monoclinic KNaZnO2 (C2/c), (001) facet, 8.9 Å film
functional: r²SCAN
CBM depth below vacuum: 1.64 eV

trigonal SrRu2O6 (P-31m), iron substituting for ruthenium, 1 in 6
functional: GGA-PBEsol
total spin moment ms of the cell: 0.005 μ_B
largest atomic spin magnetic moment: 1.751 μ_B

Zr3Ti3C2N4 (Pmm2), Hf substituting for Zr (next to 6 N), 8.33% Hf
functional: r²SCAN
DOS within ~0.4 eV of EF: 0.326 states/eV per atom

layered hexagonal MgMoN2, gadolinium substituting for molybdenum, 1 in 8
functional: r²SCAN
remark: doubtful
total spin moment ms of the cell: 4.872 μ_B
largest atomic spin magnetic moment: 6.603 μ_B

rhombohedral Mo2CoNiSi2 (R3m), (11-20) facet, 7.7 Å film
functional: GGA-PBEsol
calculated energy band gap: 0.00 eV

TaOsSb, (110) film, about 13 Å thick (on the ordered crystal's own axes), with As for the outermost Sb
functional: MGGAC
ionization potential (IP): 4.22 eV

RuB2 (Pmmn), Sn substituting for Ru, 1 in 8
functional: LAK
DOS within ~0.4 eV of EF: 0.291 states/eV per atom

tetragonal CaIrFeGe2 (I-4m2), ruthenium substituting for iron, 1 in 5
functional: r2SCAN+rVV10
substitution energy: -0.88 eV